First-principles data

1. a-Si3N4 with 4.3 NH2/nm² and 4.3 NH/nm², reaction N-H* + MoCl5 → N-MoCl4* + HCl at a full inhibitor layer of benzenethiol (bound by PhSH + NH2* → C6H5S* + NH3; 3.4 per nm²), less one molecule per cell,, supercell area of 1.16 nm²: HSE06-D3(BJ)//r²SCAN+rVV10 (remark: not checked against measurements; from a constrained structure, not a true saddle; its edge-sharing tetrahedra may be unusually reactive; one patch of a glass that a learned potential made; the slab has a lower form) E_TS relative to the separated reactants -1.08 eV, barrier height measured from the adsorbed state 0.37 eV, transition-state destabilization by the inhibitor (positive if raised), inhibited minus uninhibited surface at their respective best sites 0.18 eV
2. AlSb, interstitial Ni atom (Ni_i): DD-RSH-CAM (remark: a lower state may be missing; a charge may not be stable; this method missed its lab check on levels) no-phonon line energy for hole trapping by the defect in charge state 0 1.44 eV, Franck-Condon shift d_FC for capture of a hole by a center of charge 0 0.11 eV, average phonon energy ⟨ħω⟩ for hole trapping at a defect of charge 0 32 meV, HR factor S, lower limit (h⁺ capture, charge state 0) 3.6, classical activation energy for non-radiative capture of a hole by the defect with charge 0 3.86 eV, peak emission energy E_em for hole capture at charge 0 (if radiative) 1.33 eV
3. methylated amorphous SiO2 as a model for SiOCH, with 2.8 Si–CH3 nm⁻² and 1.4 OH nm⁻², reaction O-H* + IiPr → O* and (IiPr·H)* (IiPr = 1,3-diisopropylimidazol-2-ylidene), surface cell area 1.45 nm², p = 10 Pa: transition-state theory on HSE06-D3(BJ)//r²SCAN+rVV10 (remark: r2SCAN+rVV10 missed its lab check on sticking probabilities; no saddle was found; one patch of a glass that a learned potential made; the product can fall back, so it assumes a further step that takes 1 s; the slab may have a lower form) log10 of the net rate per site in s⁻¹ at 150 °C, ignoring competing reactions 3.1, log10 of the net rate per site in s⁻¹ at 250 °C, ignoring competing reactions -0.3, log10 of the net rate per site in s⁻¹ at 350 °C, ignoring competing reactions -2.7, log10 of the net rate per site in s⁻¹ at 450 °C, ignoring competing reactions -4.4
4. reaction WCl6* + Al* → WCl5* + AlCl* on the W(110) surface: rev-vdW-DF2 (remark: this method missed its lab check; a lower minimum lies just before the saddle; the saddle is mainly another motion than the bond's breaking; further bonds break past the saddle; the top lies below the separated reactants or products) E_act vs. separately adsorbed reactants -0.03 eV
5. amorphous Al2O3 with 7.2 OH per nm², surface O atom (bonded to H and 2 Al; donating an H bond to O; 2.5 Å below the adsorbate-free surface's top heavy atom) beside intact adsorbed SiH2Cl2, coverage 0.90 per nm²: PBEsol ΔSCF on r²SCAN+rVV10 geometries (remark: its lab check passed, but had no case like this; one small patch, and a learned potential made the glass; the surface is metastable, as it has a lower form; a bond of the surface opens) E_B(O 1s) (adsorbate-free surface E_vac = 0, calibrated to one experimental line) 537.87 eV, O 1s binding energy shift relative to the substrate peak 1.83 eV
6. gaseous GaCl3(C2H4), name: trichloro(ethylene)gallium: B2GP-PLYP-D3(BJ)//ωB97X-D3(BJ) (remark: not checked against measurements) IE_v 11.15 eV, adiabatic electron affinity EA_ad 2.04 eV, anion VDE 3.35 eV
7. amorphous InGaZnO_x (In/Ga/Zn molar ratio 4/2/3), Ga atom (bonded to 4 O at 1.79 to 1.89 Å), pristine, quenched model 6: r²SCAN with semicore states (remark: such values missed their lab check; a learned potential made the glass) NQCC C_Q for Ga-71 17.3 MHz
8. CsCl-type LuPd (Pm-3m), r2SCAN structure: r²SCAN+SOC + Boltzmann transport with a constant mean free path (remark: the same calculation in r2SCAN missed its lab check) low-field ordinary Hall constant at 295 K (positive if hole-like) -0.654 ×10⁻¹⁰ m³/C